First-principles data

At the rev-vdW-DF2 level, the reaction CH2C* → CHC* + H* on Ru/Si-terminated CsCl-type RuSi(110) (remark: not checked against measurements) shows a ΔEr (each adsorbed species calculated separately) of 0.85 eV.